- CsYSe2 (P-3m1): PBEsol zero-frequency electronic refractive index (directional average) 2.404
- K2Na2ZrS3Se (Cm): PBEsol zero-frequency electronic refractive index (directional average) 1.747
- hexagonal silicon(IV) oxide (SiO2) (P6322): PBEsol zero-frequency electronic refractive index (directional average) 1.476, birefringence Δn (ne − no) 0.005; vs measured: SiO2 (phase not stated): size of the birefringence 0.009; SiO2 (quartz, P3121): refractive index 1.55 (average index)
- trigonal Li6NCl3 (P-3m1): PBEsol zero-frequency electronic refractive index (directional average) 1.887, birefringence Δn (ne − no) -0.024